Relaxed structures from a DFT study of these cases:
- an O vacancy with added H near the interface of amorphous ZrO2 on amorphous SiO2
- an O vacancy near the interface of amorphous ZrO2 on amorphous SiO2

They can include metastable forms and reference structures, such as a clean host or a free molecule. Learned potentials proposed many of the starting structures, and made any amorphous part.

A periodic cell (HO150Si35Zr40, charge -1), relaxed in r2SCAN:
226
Lattice="11 0 0 0 11 0 0 0 24.5741" pbc="T T T"
O 7.011 3.696 0.096
Zr 8.049 7.358 0.122
Si 7.981 2.381 0.203
Zr 3.28 10.765 0.226
O 0.737 8.716 0.517
O 1.216 3.262 0.557
O 7.018 1.257 0.935
Zr 4.335 7.592 0.904
O 9.296 2.811 1.089
Zr 10.611 4.648 1.158
O 1.607 0.286 1.272
O 6.253 7.995 1.259
Zr 10.78 10.383 1.347
O 9.029 8.735 1.405
O 8.729 5.856 1.505
Zr 7.245 10.079 1.495
O 3.973 0.874 1.885
O 3.355 9.237 1.945
O 9.01 0.151 2.032
Zr 2.231 2.126 2.11
O 0.651 5.899 2.305
O 4.173 3.364 2.533
O 3.47 6.688 2.503
Zr 5.671 1.955 2.736
O 0.199 1.495 2.963
O 7.388 3.026 3.015
O 0.216 9.148 3.005
O 5.836 10.785 2.962
Zr 9.27 1.913 3.16
Zr 7.89 5.007 3.224
O 9.831 4.146 3.254
Zr 1.693 7.682 3.258
O 7.536 9.117 3.333
Zr 9.352 8.281 3.443
O 1.609 3.529 3.465
Zr 3.732 10.454 3.552
Zr 3.979 5.054 3.727
O 5.966 5.482 3.701
O 2.571 1.026 3.978
O 8.203 0.606 4.427
Zr 0.387 5.031 4.39
O 8.368 6.648 4.381
O 10.951 7.145 4.474
O 2.218 6.006 4.649
O 2.746 8.781 4.57
O 5.383 1.693 4.682
Zr 6.716 10.095 4.918
Zr 1.161 2.015 5.082
O 10.024 2.354 5.253
O 4.714 10.182 5.282
O 3.878 3.859 5.393
O 9.262 9.104 5.359
O 7.649 4.407 5.53
O 6.191 8.158 5.543
O 0.318 0.164 5.708
O 4.495 6.277 5.681
Zr 6.559 6.191 5.818
O 1.272 3.908 5.9
O 10.196 5.334 6.109
Zr 9.241 0.361 6.154
Zr 9.867 7.344 6.324
Zr 4.17 8.376 6.255
Zr 4.487 2.178 6.432
O 2.442 1.621 6.723
Zr 9.096 3.645 6.684
Zr 2.789 5.164 6.691
O 7.333 10.651 6.782
O 8.093 6.792 7.168
O 0.524 8.072 7.222
O 8.43 1.836 7.27
Zr 0.928 10.121 7.274
O 2.859 9.707 7.444
O 4.923 0.546 7.647
O 3.217 7.016 7.598
O 5.963 2.875 7.684
O 9.894 10.345 7.853
O 3.464 3.681 8.033
O 5.144 8.743 8.009
O 1.288 5.511 8.125
O 0.071 3.032 8.154
O 5.887 5.762 8.178
Zr 6.814 0.976 8.357
O 8.847 4.242 8.618
Zr 1.883 2.256 8.682
O 1.026 0.414 8.819
Zr 1.705 7.408 8.935
Zr 7.852 6.058 9.099
Zr 4.051 10.354 9.107
Zr 5.159 4 9.37
Zr 10.886 4.633 9.389
O 9.867 6.527 9.355
Zr 4.941 7.366 9.466
O 3.431 1.309 9.664
O 0.47 8.936 9.75
O 6.109 10.453 9.745
O 8.486 1.117 9.771
O 3.224 8.505 9.794
O 6.979 7.629 9.93
Zr 10.18 10.798 9.855
O 3.836 5.782 10.065
O 6.041 2.215 10.174
O 6.914 4.649 10.333
O 1.436 3.539 10.45
O 1.126 6.253 10.635
Zr 8.03 2.912 10.731
O 9.119 9.297 10.825
O 9.876 3.774 11.062
Zr 10.461 7.662 11.069
O 10.915 0.985 11.218
O 4.066 3.645 11.167
Zr 7.098 9.373 11.178
O 5.148 8.322 11.459
O 3.909 10.575 11.454
Zr 4.245 1.667 11.598
Zr 2.685 5.067 11.681
O 8.954 6.67 12.014
Zr 0.27 2.664 12.129
O 7.374 10.924 12.319
Si 4.221 9.292 12.39
O 2.423 1.948 12.535
O 7.987 2.411 12.609
O 0.442 7.772 12.75
O 5.523 1.618 13.076
O 1.122 4.383 13.21
O 3.655 5.807 13.232
O 7.289 8.221 13.173
O 2.967 8.668 13.2
Si 7.079 1.214 13.252
Si 8.412 7.043 13.476
O 5.257 9.749 13.588
Si 1.933 1.466 14.041
O 0.376 1.862 13.966
O 2.142 10.894 14.147
O 9.747 4.199 14.349
O 7.758 5.832 14.279
Si 0.099 7.609 14.313
O 9.494 7.798 14.431
Si 6.194 8.67 14.35
Si 2.35 9.366 14.548
O 5.385 7.339 14.639
Si 0.306 4.611 14.65
Si 4.397 6.026 14.675
O 7.483 0.843 14.759
O 0.485 6.186 14.937
O 2.83 2.257 15.098
O 5.219 4.73 15.111
O 0.952 8.751 15.058
Si 8.397 4.634 15.207
O 7.29 3.555 15.54
O 7.067 9.355 15.523
O 3.382 9.281 15.778
O 3.367 6.4 15.887
O 0.691 3.877 16.036
Si 7.668 10.825 15.97
O 4.994 2.432 16.546
Si 5.768 3.916 16.504
O 9.213 10.885 16.473
Si 3.442 2.069 16.597
O 9.035 5.331 16.556
O 3.097 0.55 17.026
O 0.277 1.427 17.074
Si 3.326 9.992 17.227
O 6.839 0.238 17.285
Si 0.884 2.935 17.335
Si 3.96 6.185 17.403
O 4.551 4.726 17.524
O 2.468 2.892 17.607
Si 9.977 0.663 17.677
H 6.68 4.042 17.656
O 5.16 7.274 17.679
O 4.725 9.831 17.936
Si 8.853 5.692 18.109
O 2.279 9.242 18.202
O 7.531 6.527 18.354
Si 6.133 10.346 18.41
O 9.113 1.821 18.45
O 2.82 6.612 18.485
O 0.142 3.46 18.69
O 10.1 6.587 18.653
Si 6.33 7.465 18.765
O 6.93 8.982 18.764
O 10.308 10.577 18.841
O 8.723 4.378 19.035
Si 2.455 7.998 19.234
Si 9.664 3.112 19.277
O 5.922 0.25 19.717
Si 10.551 7.263 20.042
O 1.053 7.794 19.956
O 5.822 7.09 20.269
Si 9.796 10.191 20.329
O 3.548 8.381 20.398
O 9.683 8.583 20.439
O 8.345 10.796 20.682
Si 6.933 0.526 20.921
O 9.625 2.841 20.895
O 7.122 2.113 21.054
O 10.444 6.174 21.257
Si 4.641 7.552 21.268
O 10.839 10.853 21.388
Si 8.313 2.856 21.848
O 3.868 6.279 21.908
O 7.785 4.334 22.236
O 6.238 10.978 22.271
O 5.341 8.487 22.433
Si 0.381 0.325 22.822
O 0.962 1.858 22.792
Si 10.656 6.569 22.816
O 1.032 7.484 22.8
O 5.168 4.23 22.882
O 2.561 4.1 22.964
Si 3.833 5.14 23.069
O 1.676 10.273 23.137
Si 6.084 9.701 23.216
O 8.514 2.056 23.265
O 9.423 7.455 23.317
Si 6.654 4.628 23.37
Si 1.956 2.785 23.702
Si 1.556 8.672 23.728
O 6.729 6.162 23.794
O 10.759 5.335 23.879
O 10.396 0.059 24.048
O 7.476 9.327 23.961
O 3.145 8.621 24.066
O 3.105 1.778 24.256
O 3.876 5.911 24.487
O 5.242 10.178 24.548

A periodic cell (HO150Si35Zr40, charge +1), relaxed in r2SCAN:
226
Lattice="11 0 0 0 11 0 0 0 24.5741" pbc="T T T"
O 7.026 3.711 0.034
Zr 8.043 7.382 0.108
Si 7.994 2.4 0.163
Zr 3.28 10.812 0.235
O 0.76 8.726 0.508
O 1.208 3.308 0.554
O 7.043 1.286 0.924
Zr 4.319 7.625 0.917
O 9.305 2.834 1.052
Zr 10.609 4.68 1.176
O 6.242 8.021 1.217
O 1.581 0.331 1.269
Zr 10.78 10.376 1.304
O 9.035 8.748 1.409
O 8.706 5.873 1.472
Zr 7.266 10.126 1.5
O 3.961 0.916 1.884
O 3.361 9.285 1.937
O 9.043 0.177 2.03
Zr 2.231 2.181 2.107
O 0.618 5.963 2.329
O 4.171 3.394 2.513
O 3.439 6.725 2.51
Zr 5.67 1.99 2.724
O 0.217 1.616 2.995
O 7.388 3.059 2.986
O 0.21 9.184 3
O 5.832 10.83 2.956
Zr 9.267 1.956 3.141
O 9.814 4.192 3.243
Zr 7.86 5.042 3.181
Zr 1.673 7.72 3.27
O 7.527 9.154 3.328
O 1.652 3.629 3.454
Zr 9.347 8.323 3.453
Zr 3.718 10.502 3.55
Zr 3.929 5.07 3.709
O 5.931 5.51 3.665
O 2.574 1.088 3.981
O 8.197 0.647 4.415
Zr 0.359 5.086 4.398
O 8.334 6.679 4.353
O 10.925 7.195 4.508
O 2.731 8.835 4.574
O 5.389 1.743 4.679
O 2.192 6.057 4.671
Zr 6.706 10.143 4.904
Zr 1.138 2.077 5.052
O 9.988 2.415 5.253
O 4.704 10.233 5.278
O 3.862 3.9 5.399
O 9.233 9.136 5.376
O 7.596 4.432 5.5
O 6.175 8.211 5.53
O 0.286 0.228 5.661
Zr 6.539 6.24 5.743
O 4.482 6.321 5.672
O 1.248 3.947 5.901
Zr 9.22 0.422 6.149
O 10.159 5.372 6.119
Zr 4.159 8.419 6.238
Zr 9.834 7.386 6.348
Zr 4.475 2.214 6.413
O 2.421 1.642 6.716
Zr 9.031 3.696 6.652
Zr 2.777 5.209 6.684
O 7.319 10.697 6.782
O 8.043 6.793 7.155
O 0.501 8.143 7.232
Zr 0.934 10.191 7.205
O 8.41 1.881 7.283
O 2.848 9.73 7.42
O 4.893 0.585 7.642
O 3.224 7.05 7.616
O 5.939 2.906 7.702
O 9.915 10.401 7.84
O 3.437 3.721 8.041
O 5.125 8.797 8.008
O 1.257 5.565 8.1
O 0.071 3.044 8.187
O 5.829 5.782 8.236
Zr 6.791 1 8.342
O 8.83 4.271 8.618
Zr 1.881 2.277 8.65
O 1.071 0.402 8.815
Zr 1.673 7.463 8.905
Zr 7.808 6.074 9.095
Zr 3.997 10.404 9.087
O 9.833 6.575 9.325
Zr 5.132 4.024 9.374
Zr 10.862 4.672 9.359
Zr 4.902 7.411 9.435
O 3.431 1.376 9.681
O 6.064 10.499 9.746
O 8.45 1.106 9.781
O 3.185 8.559 9.789
O 0.436 8.953 9.812
Zr 10.193 10.787 9.841
O 6.942 7.665 9.919
O 3.777 5.832 10.089
O 6.013 2.243 10.208
O 6.9 4.655 10.339
O 1.431 3.602 10.475
O 1.079 6.273 10.592
Zr 8.027 2.925 10.7
O 9.094 9.309 10.834
O 9.866 3.799 11.057
Zr 10.419 7.654 11.056
Zr 7.069 9.413 11.117
O 10.903 1.002 11.201
O 4.038 3.7 11.214
O 5.113 8.367 11.454
O 3.878 10.634 11.473
Zr 4.255 1.716 11.591
Zr 2.621 5.124 11.606
O 8.879 6.606 11.949
Zr 0.263 2.687 12.083
Si 4.173 9.329 12.372
O 7.334 10.883 12.398
O 2.395 1.948 12.541
O 7.985 2.414 12.595
O 0.411 7.593 12.759
O 5.521 1.664 13.117
O 7.235 8.185 13.114
Si 7.075 1.227 13.242
O 2.9 8.697 13.159
O 0.974 4.382 13.287
O 3.492 5.941 13.254
Si 8.34 6.994 13.394
O 5.179 9.748 13.62
Si 1.849 1.437 13.999
O 0.318 1.895 13.964
O 7.663 5.782 14.233
O 2.017 10.872 14.177
Si 0.041 7.517 14.313
Si 6.197 8.701 14.294
O 9.427 7.688 14.384
Si 2.248 9.339 14.508
Si 4.34 6.119 14.589
O 9.655 4.205 14.741
O 5.402 7.346 14.658
O 7.488 0.98 14.796
Si 0.267 4.578 14.76
O 5.059 4.672 14.88
O 0.864 8.706 15.022
O 2.808 2.134 15.098
O 0.442 6.156 15.072
Si 8.362 4.912 15.41
O 7.123 9.405 15.417
O 3.284 9.213 15.747
Si 7.722 10.858 15.915
O 3.54 6.362 16.016
O 0.793 3.851 16.122
Si 5.624 3.852 16.119
O 7.218 3.919 16.078
O 5.022 2.401 16.421
O 9.273 10.898 16.414
Si 3.476 1.905 16.524
O 8.828 5.864 16.629
O 3.327 0.445 17.114
O 0.455 1.346 17.071
O 6.857 0.194 17.241
Si 3.419 9.854 17.208
Si 1.013 2.864 17.372
Si 4.265 6.305 17.445
O 4.775 4.63 17.526
Si 10.108 0.583 17.629
O 2.659 2.861 17.579
O 5.713 6.953 17.622
H 4.047 4.024 17.824
O 4.872 9.52 17.779
Si 9.018 5.767 18.225
O 2.384 9.201 18.256
Si 6.21 10.213 18.329
O 9.265 1.731 18.422
O 3.271 6.698 18.621
O 8.915 4.238 18.682
O 10.371 6.509 18.673
O 7.128 8.925 18.685
O 0.342 3.314 18.777
O 10.423 10.479 18.771
Si 6.594 7.42 18.931
O 7.842 6.464 19.041
Si 9.797 3.03 19.239
Si 2.63 8.034 19.355
O 5.934 0.085 19.647
O 1.264 7.607 19.999
Si 10.724 7.205 20.09
O 5.785 7.205 20.298
Si 9.893 10.162 20.279
O 9.892 8.555 20.42
O 3.611 8.541 20.541
O 8.393 10.693 20.557
Si 6.983 0.428 20.826
O 9.624 2.886 20.846
O 7.182 2.02 20.907
O 10.5 6.139 21.292
O 10.867 10.919 21.333
Si 4.665 7.627 21.382
Si 8.288 2.824 21.779
O 3.867 6.327 21.915
O 7.706 4.289 22.115
O 6.299 10.942 22.196
O 5.405 8.482 22.549
Si 0.387 0.357 22.799
O 0.954 1.895 22.785
Si 10.668 6.603 22.846
O 1.038 7.527 22.786
O 5.147 4.26 22.858
O 2.545 4.143 22.954
Si 3.821 5.172 23.079
O 1.679 10.306 23.118
O 8.492 2.056 23.207
Si 6.652 4.635 23.312
O 9.423 7.497 23.294
Si 6.125 9.76 23.253
Si 1.942 2.826 23.701
O 6.784 6.169 23.715
Si 1.576 8.709 23.715
O 10.769 5.383 23.91
O 10.384 0.058 24.001
O 7.514 9.399 23.996
O 3.164 8.665 24.053
O 3.093 1.823 24.257
O 3.883 5.941 24.491
O 5.258 10.293 24.53

A periodic cell (HO150Si35Zr40, charge -1), relaxed in r2SCAN:
226
Lattice="11 0 0 0 11 0 0 0 24.5741" pbc="T T T"
O 6.87 3.371 0.059
Si 8.059 2.248 0.157
Zr 4.594 6.993 0.214
Zr 7.971 7.28 0.152
Zr 3.262 10.547 0.36
O 1.158 3.184 0.507
O 0.894 8.407 0.656
O 7.181 1.058 0.888
O 9.311 2.738 1.095
Zr 10.639 4.61 1.139
O 6.235 8.021 1.096
O 1.428 0.242 1.265
O 8.715 5.671 1.321
Zr 10.781 10.122 1.26
O 9.023 8.533 1.403
Zr 7.289 9.977 1.509
O 3.94 0.757 1.921
O 3.161 9.273 2.042
O 9.172 0.025 2.073
Zr 2.239 2.078 2.058
O 3.537 6.548 2.127
O 0.562 5.989 2.279
O 4.208 3.249 2.352
Zr 5.689 1.863 2.634
Zr 1.927 7.717 2.925
O 5.866 10.723 2.927
O 7.419 2.891 2.952
Zr 7.848 4.888 3.039
O 0.244 9.053 3.001
O 0.288 1.697 3.073
Zr 9.319 1.853 3.14
O 9.849 4.148 3.223
O 1.813 3.698 3.314
O 7.605 9.091 3.349
Zr 3.83 4.946 3.472
O 5.903 5.372 3.508
Zr 9.427 8.239 3.537
Zr 3.717 10.451 3.617
O 2.578 1.057 3.996
O 8.263 6.566 4.136
Zr 0.383 5.137 4.326
O 8.258 0.558 4.425
O 2.264 6.065 4.448
O 2.813 8.723 4.518
O 5.382 1.678 4.588
O 10.855 7.117 4.638
Zr 6.751 10.088 4.898
Zr 1.146 2.074 5.042
O 9.991 2.357 5.26
O 3.92 3.905 5.307
O 4.761 10.197 5.307
O 7.57 4.338 5.364
Zr 6.551 6.197 5.475
O 6.214 8.175 5.476
O 9.245 9.011 5.463
O 0.338 0.2 5.695
O 4.533 6.298 5.673
O 1.302 3.986 5.791
O 10.161 5.275 6.135
Zr 9.265 0.377 6.174
Zr 4.197 8.368 6.214
Zr 4.51 2.224 6.325
Zr 9.88 7.281 6.475
Zr 8.967 3.666 6.583
Zr 2.831 5.207 6.606
O 2.481 1.696 6.673
O 7.359 10.637 6.786
O 7.958 6.613 7.057
Zr 0.977 10.084 7.203
O 8.43 1.831 7.274
O 0.557 8.062 7.297
O 2.921 9.785 7.299
O 3.173 7.053 7.549
O 4.937 0.601 7.589
O 5.992 2.898 7.633
O 9.955 10.352 7.85
O 3.474 3.746 7.978
O 5.14 8.746 8.009
O 0.083 2.981 8.118
O 1.286 5.495 8.101
Zr 6.822 0.954 8.317
O 5.691 5.759 8.416
Zr 1.895 2.266 8.607
O 8.806 4.216 8.571
O 1.166 0.344 8.783
Zr 7.739 6.02 9.032
Zr 1.741 7.34 9.018
Zr 4 10.432 9.011
O 9.759 6.56 9.214
Zr 5.165 3.925 9.298
Zr 10.83 4.625 9.283
Zr 4.883 7.437 9.486
O 3.486 1.418 9.638
O 3.176 8.665 9.722
O 6.063 10.463 9.714
O 8.492 1.05 9.761
O 0.446 8.877 9.814
Zr 10.234 10.727 9.833
O 6.943 7.614 9.956
O 3.433 6.097 10.106
O 6.049 2.188 10.152
O 6.931 4.586 10.316
O 1.428 3.539 10.408
O 0.895 6.168 10.638
Zr 8.05 2.877 10.666
O 9.07 9.291 10.788
O 9.877 3.755 10.998
Zr 10.361 7.615 11.033
O 4.055 3.769 11.102
Zr 7.061 9.409 11.118
O 10.971 0.946 11.169
O 5.098 8.404 11.486
O 3.877 10.68 11.494
Zr 4.234 1.752 11.569
Zr 2.557 5.104 11.619
Zr 0.27 2.647 12.035
O 8.895 6.649 12.078
O 7.328 10.917 12.341
Si 4.189 9.394 12.415
O 2.424 1.994 12.552
O 8.009 2.412 12.573
O 0.371 7.87 12.709
O 5.525 1.711 13.052
Si 7.067 1.246 13.209
O 0.996 4.389 13.158
O 3.458 5.958 13.209
O 7.255 8.283 13.198
O 2.964 8.751 13.265
Si 8.37 7.11 13.51
O 5.21 9.835 13.637
O 0.33 1.894 13.919
Si 1.879 1.495 14.029
O 2.085 10.935 14.236
Si 0.078 7.663 14.272
O 9.628 4.219 14.422
O 7.682 5.927 14.368
Si 6.162 8.752 14.357
O 9.47 7.851 14.453
Si 0.222 4.635 14.595
Si 4.304 6.12 14.567
O 5.345 7.389 14.611
Si 2.354 9.415 14.628
O 7.438 0.981 14.76
O 5.051 4.689 14.8
O 0.434 6.21 14.851
O 2.775 2.259 15.119
O 0.972 8.729 15.089
Si 8.385 4.804 15.306
O 7.023 9.469 15.533
O 7.21 3.842 15.909
O 3.385 9.355 15.886
O 0.681 3.936 15.976
O 3.479 6.376 15.965
Si 7.6 10.956 15.977
Si 5.599 3.994 16.161
O 9.131 0.044 16.522
O 4.914 2.561 16.508
Si 3.369 2.084 16.608
O 9.126 5.481 16.566
O 3.086 0.592 17.14
O 0.266 1.537 17.079
O 6.72 0.424 17.248
Si 0.865 3.052 17.307
O 5.143 4.956 17.407
Si 4.249 6.326 17.402
Si 3.368 10.024 17.366
O 2.464 3.014 17.583
O 5.337 7.513 17.625
Si 9.983 0.756 17.71
Si 8.935 5.798 18.124
O 4.733 10.01 18.179
O 7.679 6.736 18.326
O 2.406 9.143 18.323
Si 6.185 10.559 18.492
O 9.189 1.89 18.589
O 0.135 3.63 18.636
O 3.159 6.554 18.577
O 10.261 6.55 18.633
Si 6.5 7.7 18.747
O 7.074 9.22 18.705
O 10.376 10.603 18.776
O 8.66 4.439 18.951
Si 9.699 3.263 19.313
Si 2.639 7.896 19.36
O 6.122 0.457 19.816
Si 10.666 7.215 20.04
O 1.211 7.597 19.993
O 5.986 7.302 20.226
O 9.783 8.549 20.316
Si 9.905 10.158 20.264
O 3.621 8.266 20.595
O 8.519 10.861 20.697
O 7.447 2.345 20.924
O 9.806 3.204 20.947
Si 7.198 0.756 20.97
O 10.417 6.129 21.223
O 0.044 10.649 21.3
Si 5.023 7.949 21.375
H 3.344 5.504 21.584
O 5.692 9.353 21.839
Si 8.496 3.084 21.907
O 7.794 4.46 22.438
O 6.681 0.518 22.48
O 2.473 3.546 22.694
O 5.153 4.078 22.698
O 4.948 7.104 22.715
Si 3.627 4.7 22.771
Si 10.565 6.482 22.802
O 0.942 7.398 22.812
Si 0.37 10.992 22.832
O 0.812 1.54 22.924
Si 6.262 10.109 23.149
O 8.741 2.168 23.238
O 9.259 7.304 23.243
O 1.701 10.032 23.247
Si 6.515 4.457 23.469
Si 1.842 2.495 23.722
O 10.734 5.245 23.831
Si 1.627 8.432 23.806
O 10.278 10.56 23.905
O 7.484 9.409 23.965
O 3.523 5.395 24.231
O 3.206 8.396 24.151
O 6.435 5.842 24.313
O 5.165 10.374 24.316
O 3.006 1.606 24.401

A periodic cell (HO150Si35Zr40, charge +1), relaxed in r2SCAN:
226
Lattice="11 0 0 0 11 0 0 0 24.5741" pbc="T T T"
Zr 8.072 7.368 0.117
Si 8.001 2.392 0.208
Zr 3.304 10.785 0.238
O 1.245 3.296 0.545
O 0.775 8.735 0.518
O 7.016 1.292 0.923
Zr 4.334 7.595 0.918
O 9.314 2.82 1.083
Zr 10.622 4.649 1.184
O 6.263 7.963 1.198
O 1.612 0.314 1.252
Zr 10.793 10.397 1.343
O 9.05 8.747 1.395
O 8.719 5.872 1.5
Zr 7.261 10.101 1.492
O 3.976 0.89 1.89
O 3.378 9.26 1.938
O 9.013 0.168 2.01
Zr 2.238 2.149 2.109
O 0.633 5.925 2.314
O 4.16 3.373 2.53
O 3.441 6.691 2.496
Zr 5.664 1.966 2.744
O 0.192 1.513 2.956
O 7.381 3.045 2.985
O 0.209 9.164 3.001
O 5.839 10.797 2.959
Zr 9.258 1.925 3.156
O 9.817 4.161 3.249
Zr 7.872 5.025 3.218
Zr 1.673 7.692 3.263
O 7.514 9.096 3.299
Zr 9.345 8.284 3.429
O 1.592 3.557 3.451
Zr 3.727 10.47 3.554
Zr 3.948 5.058 3.727
O 5.941 5.49 3.693
O 2.562 1.046 3.971
O 8.181 0.605 4.404
Zr 0.361 5.049 4.402
O 8.355 6.654 4.381
O 10.928 7.163 4.481
O 2.729 8.799 4.567
O 5.364 1.707 4.681
O 2.191 6.018 4.657
Zr 6.71 10.073 4.898
Zr 1.131 2.024 5.054
O 9.99 2.362 5.237
O 9.213 9.114 5.338
O 4.711 10.183 5.277
O 3.846 3.863 5.393
O 7.621 4.405 5.51
O 6.165 8.149 5.53
O 0.278 0.173 5.663
O 4.462 6.277 5.675
Zr 6.522 6.184 5.796
O 1.241 3.909 5.898
Zr 9.208 0.367 6.137
O 10.164 5.344 6.119
Zr 4.145 8.375 6.241
Zr 9.816 7.355 6.313
Zr 4.453 2.176 6.421
O 2.402 1.602 6.703
Zr 9.06 3.642 6.665
Zr 2.758 5.167 6.691
O 7.304 10.646 6.77
O 8.047 6.784 7.16
O 0.478 8.078 7.223
Zr 0.907 10.126 7.212
O 8.393 1.834 7.258
O 2.83 9.698 7.425
O 4.882 0.539 7.639
O 3.178 7.019 7.595
O 5.925 2.865 7.687
O 9.874 10.323 7.818
O 3.418 3.667 8.025
O 5.11 8.737 8.007
O 0.025 3.022 8.139
O 1.244 5.513 8.133
O 5.822 5.746 8.175
Zr 6.778 0.953 8.331
Zr 1.837 2.235 8.637
O 8.797 4.222 8.612
O 0.994 0.383 8.786
Zr 1.653 7.414 8.924
Zr 7.785 6.031 9.072
Zr 3.997 10.351 9.086
Zr 5.107 3.978 9.359
Zr 10.83 4.624 9.368
O 9.787 6.498 9.397
Zr 4.886 7.355 9.446
O 3.38 1.309 9.655
O 6.062 10.439 9.74
O 8.435 1.081 9.76
O 3.174 8.503 9.788
O 0.407 8.907 9.78
Zr 10.142 10.736 9.82
O 3.762 5.773 10.047
O 6.925 7.589 9.951
O 5.982 2.193 10.179
O 6.863 4.622 10.321
O 1.397 3.529 10.43
O 1.062 6.25 10.643
Zr 7.984 2.891 10.689
O 9.049 9.25 10.804
O 9.838 3.729 11.042
Zr 10.398 7.637 11.088
Zr 7.038 9.358 11.146
O 10.883 0.912 11.195
O 4.011 3.643 11.179
O 3.859 10.571 11.442
O 5.097 8.304 11.46
Zr 4.206 1.662 11.571
Zr 2.597 5.062 11.607
Zr 0.238 2.605 12.051
O 8.961 6.604 12.146
Si 4.164 9.285 12.366
O 7.353 10.874 12.352
O 2.371 1.895 12.534
O 7.918 2.41 12.585
O 0.366 7.862 12.778
O 5.474 1.591 13.076
Si 7.035 1.194 13.211
O 1.001 4.354 13.162
O 3.473 5.903 13.201
O 7.249 8.197 13.196
O 2.918 8.673 13.197
Si 8.388 7.064 13.557
O 5.196 9.739 13.576
O 0.294 1.88 13.943
Si 1.829 1.419 14.012
O 1.964 10.848 14.181
Si 0.051 7.616 14.328
Si 6.14 8.676 14.331
O 9.628 4.135 14.467
O 7.721 5.891 14.46
O 9.451 7.836 14.523
Si 0.225 4.572 14.593
Si 4.314 6.042 14.561
O 5.341 7.314 14.619
Si 2.304 9.341 14.551
O 7.442 0.937 14.76
O 5.068 4.611 14.79
O 0.372 6.146 14.884
O 2.745 2.153 15.107
O 0.978 8.645 15.146
Si 8.389 4.713 15.341
O 7.005 9.403 15.5
O 3.396 9.311 15.745
O 7.209 3.763 15.941
Si 7.629 10.868 15.928
O 0.696 3.892 15.987
O 3.48 6.274 15.958
Si 5.587 3.886 16.143
O 9.18 10.918 16.446
O 4.917 2.44 16.459
Si 3.367 1.993 16.582
O 9.134 5.306 16.679
O 3.087 0.513 17.137
O 0.268 1.467 17.066
Si 3.359 9.938 17.227
O 6.82 0.31 17.255
Si 0.881 2.974 17.279
O 5.094 4.798 17.415
Si 4.24 6.192 17.391
Si 9.971 0.671 17.637
O 2.471 2.928 17.577
O 5.396 7.311 17.621
O 4.78 9.8 17.906
Si 9.007 5.824 18.157
O 2.366 9.081 18.172
O 9.113 1.859 18.429
Si 6.165 10.381 18.381
O 7.685 6.568 18.525
O 0.105 3.553 18.621
O 3.162 6.502 18.559
O 10.298 6.554 18.704
O 7.047 9.056 18.724
Si 6.459 7.554 18.805
O 10.33 10.623 18.812
O 8.725 4.413 19.152
Si 2.649 7.896 19.248
Si 9.752 3.037 19.313
O 5.956 0.243 19.711
H 8.154 4.618 19.923
O 1.284 7.583 19.992
Si 10.744 7.242 20.113
O 5.927 7.137 20.276
Si 9.883 10.208 20.32
O 3.694 8.418 20.383
O 9.917 8.597 20.406
O 8.386 10.699 20.665
Si 6.992 0.47 20.907
O 9.715 2.831 20.908
O 7.257 2.055 20.976
O 10.478 6.161 21.293
Si 4.738 7.578 21.301
O 10.887 10.936 21.357
Si 8.382 2.782 21.868
O 3.94 6.299 21.882
O 7.826 4.288 22.088
O 6.288 10.995 22.267
O 5.416 8.509 22.454
Si 0.428 0.35 22.824
O 0.999 1.886 22.79
O 5.232 4.244 22.795
O 1.061 7.496 22.802
O 2.616 4.12 22.95
Si 10.679 6.595 22.863
Si 3.897 5.147 23.045
O 1.709 10.283 23.116
Si 6.13 9.735 23.244
O 8.559 2.022 23.273
Si 6.721 4.643 23.271
O 9.458 7.517 23.306
O 6.852 6.18 23.63
Si 1.998 2.812 23.703
Si 1.591 8.69 23.729
O 10.751 5.352 23.9
O 10.424 0.06 24.024
O 7.522 9.368 23.977
O 3.181 8.631 24.054
O 3.139 1.798 24.253
O 3.975 5.91 24.461
O 7.085 3.727 24.569
O 5.276 10.222 24.552
